First-principles data

Formula & Symmetry & Case & Theory & Remark & Result & lab value \\
\hline
Ir4Rh3 & Fmmm, orthorhombic & - & PBEsol & - & electronic DOS in a window of about ±0.4 eV centered on the Fermi energy 1.050 states/eV per atom & - \\
Th2NSbO & I-4m2, tetragonal & - & HSE06 & doubtful: it includes the strain energy of another functional's geometry & heat of formation -2.39 eV/atom & - \\
D03 Fe3Ga & Fm-3m & - & r2SCAN & - & electronic DOS in a window of about ±0.4 eV centered on the Fermi energy 0.746 states/eV per atom; degree of spin polarisation around EF -55.77 %; largest on-site spin moment 2.723 μB & ordered moment 1.5 μB (for Fe, 298 K, site A) \\
MoNi7 & P-6m2, hexagonal & neutral Ni monovacancy (V_Ni) (site 1 of 3), 24-atom cell & HSE06 & - & electronic DOS in a window of about ±0.4 eV centered on the Fermi energy 0.632 states/eV per atom & - \\
Ba2YO3F & P4/nmm, tetragonal & - & BLYP & - & lowest zone-centre optic mode frequency (negative when imaginary) 13.93 cm^-1 & - \\
Ca3In12Sn & P4/mmm, tetragonal & - & r2SCAN & - & electronic DOS in a window of about ±0.4 eV centered on the Fermi energy 0.454 states/eV per atom & - \\
Zn3Se2Te & C222, orthorhombic & neutral Se monovacancy (V_Se) (site 1 of 3), 24-atom cell & PBEsol0 & - & calculated largest gap near EF 2.686 eV; calculated E_LUMO − E_HOMO 2.686 eV & - \\
SrO2 & Cmcm & Ca substituting for Sr, 1 in 12 & PBE0 & - & calculated largest gap near EF 5.184 eV; calculated E_LUMO − E_HOMO 5.184 eV & - \\
ordered In0.125Al0.875As & Pmm2, orthorhombic & neutral As monovacancy (V_As) (site 2 of 6), 32-atom cell & r2SCAN+rVV10 & - & largest on-site spin moment 0.088 μB & - \\
(11-20) HfZr2NbN4 surface & R-3m, rhombohedral & 6.4 Å film & TM & - & electronic DOS in a window of about ±0.2 eV centered on the Fermi energy 0.533 states/eV per atom & - \\
LiCuAlGaSe4 & I-4, tetragonal & - & PET-MAD-S 1.6 (machine-learned potential) & - & cell volume per atom 22.3 Å³/atom & - \\
Sc3Cu2Zn & P4/mmm, tetragonal & - & r2SCAN & - & electronic DOS in a window of about ±0.4 eV centered on the Fermi energy 0.704 states/eV per atom & - \\
(010) V3C surface & Cmcm, orthorhombic & 12.6 Å film & HSE06 & - & E_vac − EF 4.24 eV & - \\
ordered HfS1.6Se0.4 & - & freestanding sheet & PBEsol & - & electron affinity (EA) 5.15 eV & - \\
(10-11) V2WMo2 surface & R-3m, rhombohedral & 10.8 Å film & HSE06 & doubtful: it includes the strain energy of another functional's geometry & surface energy 3.49 J/m^2 & - \\
fergusonite lanthanum niobate & C2/c, monoclinic & Re incorporated on the Nb sublattice (Re_Nb), 1 in 4 & r2SCAN+D3(BJ) & - & net spin magnetic moment per cell 2 μB & - \\